reaction 4 MoOCl3(g) → Mo(s) + 3 MoCl4(g) + 2 O2(g); rev-vdW-DF2 (remark: this method missed its lab check, putting depositions too far uphill); ΔE_rxn (electronic) 9.99 eV; reaction Gibbs energy at 200 °C with all gaseous species at partial pressures of 1 bar 9.68 eV; reaction Gibbs energy at 300 °C with all gaseous species at partial pressures of 1 bar 9.62 eV; reaction Gibbs energy at 400 °C with all gaseous species at partial pressures of 1 bar 9.57 eV
reaction RuH2(PF3)4(g) + 2 O2(g) → Ru(s) + 4 POF3(g) + H2(g); rev-vdW-DF2 (remark: this method missed its lab check, putting depositions too far uphill); ΔE_rxn (electronic) -8.95 eV; reaction Gibbs energy at 200 °C with all gaseous species at partial pressures of 1 bar -10.06 eV; reaction Gibbs energy at 300 °C with all gaseous species at partial pressures of 1 bar -10.28 eV; reaction Gibbs energy at 400 °C with all gaseous species at partial pressures of 1 bar -10.49 eV
reaction Rh(CH2CHCHCH2)Cp(g) + 2 HCHO(g) → Rh(s) + 9/2 C2H2(g) + 2 CO(g) + 3 H2(g); rev-vdW-DF2 (remark: this method missed its lab check, putting depositions too far uphill); ΔE_rxn (electronic) 10.20 eV; reaction Gibbs energy at 200 °C with all gaseous species at partial pressures of 1 bar 4.64 eV; reaction Gibbs energy at 300 °C with all gaseous species at partial pressures of 1 bar 3.67 eV; reaction Gibbs energy at 400 °C with all gaseous species at partial pressures of 1 bar 2.69 eV